{"compound": "dried amorphous SiO2, with strained, exposed Si and 1.4 free OH per nm²", "system": "N atom (bonded to H and 2 C) of intact adsorbed pyrrole, coverage 0.69 per nm²", "method": "r²SCAN ΔSCF on r²SCAN+rVV10 geometries", "remark": "not checked against measurements; one small patch, and a learned potential made the glass; the surface is metastable, as it has a lower form", "core-level N 1s binding-energy shift (relative to N bonded to H and 2 C in gaseous pyrrole) [eV]": 1.02, "initial-state part of the N 1s shift (relative to N bonded to H and 2 C in gaseous pyrrole) [eV]": 2.10, "final-state (screening) part of the N 1s shift (relative to N bonded to H and 2 C in gaseous pyrrole) [eV]": -1.08}